Computed values

According to r²SCAN+rVV10, polar o-ZrO$_2$ with 6.25% of the cations replaced by In and 1.56% of the O sites left vacant as compensation (epitaxially strained to the (111) plane of the polar phase at +2% biaxial strain, in its own lowest-energy orientation, single Zr$_{30}$In$_2$O$_{63}$ SQS) has an effective coordination number around In of 5.9, an average bond length of In of 2.185 Å, an effective coordination number around Zr of 6.5, an average bond length of Zr of 2.151 Å, an effective coordination number around O of 3.3 and an average bond length of O of 2.153 Å.